iron thioindate (FeIn₂S₄) [I4̄2m] was studied in r²SCAN (remark: doubtful: it includes the strain energy of another functional's geometry), where its E_f equals -0.68 eV atom⁻¹. Sc₈As₄S₃ [C2/m] was studied in HSE (remark: doubtful: it includes the strain energy of another functional's geometry), where its E_f equals -1.67 eV atom⁻¹. Within r²SCAN, Mg₄Hg₆Te₃S₅Se₂ [C2] is found to have an E_f of -0.66 eV atom⁻¹. ScFeO₃ [Pnma] was studied in GAM (remark: doubtful: it includes the strain energy of another functional's geometry), where its E_f equals -1.96 eV atom⁻¹. NiSe₄S₂F₂ [Cm] was studied in r2SCAN+rVV10 (remark: doubtful: it includes the strain energy of another functional's geometry), where its E_f equals -0.57 eV atom⁻¹. Within r²SCAN, MgSnGeO₃ [Cm] is found to have an E_f of -1.70 eV atom⁻¹. Within HSE, Cs₂SiF₂Br₂Cl₂ [Fmmm] is found to have an E_f of -2.10 eV atom⁻¹. Within AM05, Zn₂SnGeN₄ [Pc] (remark: doubtful: it includes the strain energy of another functional's geometry) is found to have an E_f of -0.22 eV atom⁻¹. RuNi₂Cu₂Al₅ [P4/mmm] was studied in r²SCAN, where its E_f equals -0.54 eV atom⁻¹. FeRuAg₂O₈ [I4̄] was studied in AM05 (remark: doubtful: it includes the strain energy of another functional's geometry), where its E_f equals -0.56 eV atom⁻¹. BaAg₂Al [R3̄m] was studied in HSE (remark: doubtful: it includes the strain energy of another functional's geometry), where its E_f equals -0.24 eV atom⁻¹. trigonal potassium hexahydridosilicate was studied in MS1 (remark: doubtful: it includes the strain energy of another functional's geometry), where its E_f equals -0.25 eV atom⁻¹. AgCuF₃ [Pnma] was studied in AM05 (remark: doubtful: it includes the strain energy of another functional's geometry), where its E_f equals -1.26 eV atom⁻¹. BaCuAg₂In [I4mm] was studied in GGA-PBEsol, where its E_f equals -0.13 eV atom⁻¹. W3MoN4 [Pmn21] was studied in r²SCAN, where its E_f equals -0.23 eV atom⁻¹. Fe₂RuNi₂Cu [C2] was studied in PET-OMat-S (machine-learned potential), where its E_f equals 0.10 eV atom⁻¹. Within r²SCAN, Ti₃Pt₄Si₄ [Immm] is found to have an E_f of -0.90 eV atom⁻¹. luberoite (Pt₅Se₄) was studied in GGA-PBEsol, where its E_f equals -0.32 eV atom⁻¹. When it is measured, the formation enthalpy is -265.4 kJ/mol (298 K). Mo₂S₂TeSe [Imm2] was studied in MS1 (remark: doubtful: it includes the strain energy of another functional's geometry), where its E_f equals -0.51 eV atom⁻¹. Within vdW-DF-C09, NiAuZn₃ [P2₁/m] (remark: doubtful: it includes the strain energy of another functional's geometry) is found to have an E_f of -0.19 eV atom⁻¹. Within BEEF-vdW, Co2Ni [I41/amd] (remark: doubtful: it includes the strain energy of another functional's geometry) is found to have an E_f of 0.02 eV atom⁻¹. Within r²SCAN, Co6HfZrTiSi6 [Fmm2] is found to have an E_f of -0.67 eV atom⁻¹. W₂B₃ [Imm2] was studied in PET-OMAD-S (machine-learned potential), where its E_f equals -0.32 eV atom⁻¹. Within r2SCAN+D3(BJ), Ga₄Se₃S [Cm] is found to have an E_f of -0.72 eV atom⁻¹. Within r²SCAN, Ru₂IrCo₄ [R3m] (remark: doubtful) is found to have an E_f of 0.14 eV atom⁻¹. Within HSE, MgZnSe2 [Cmmm] is found to have an E_f of -1.10 eV atom⁻¹. Ti5Ge [Cmmm] was studied in LDA+SOC, where its E_f equals -0.31 eV atom⁻¹. RhCo₅Ni₂ [Pmmn] was studied in GGA-PBEsol, where its E_f equals 0.00 eV atom⁻¹. Within r2SCAN+D3(BJ), orthorhombic perovskite scandium aluminate is found to have an E_f of -3.63 eV atom⁻¹. Within HSE, CaIr₂Zn₄ [I4/mmm] (remark: doubtful: it includes the strain energy of another functional's geometry) is found to have an E_f of -0.30 eV atom⁻¹. HfZrNb₃MoN₆ [Amm2] was studied in PET-OMAD-S (machine-learned potential), where its E_f equals -1.36 eV atom⁻¹. Y₄PdNi [C2/c] was studied in PET-OMat-S (machine-learned potential), where its E_f equals -0.41 eV atom⁻¹.